- monoclinic Y4Hf2TiSnO14 (No. 12): MACE-MPA-0 (machine-learned potential) formation energy -3.41 eV per atom
- Mg6ZnCdS8 (P-1): MACE-MPA-0 (machine-learned potential) formation energy -1.18 eV per atom
- hexagonal TiNb3C2N2 (No. 187): r²SCAN formation energy -1.08 eV per atom
- monoclinic NaLiTaNbO6 (No. 5): revPBE (remark: doubtful: it includes the strain energy of another functional's geometry) formation energy -2.46 eV per atom